Simulation summary

Within DFT (r2SCAN), LuBiV2O8 (I-4m2) is found to have a heat of formation of -2.7 eV atom⁻¹. trigonal CsScCdCl₆ (P312, #149) was studied in r2SCAN+SOC, where its heat of formation equals -2.1 eV atom⁻¹.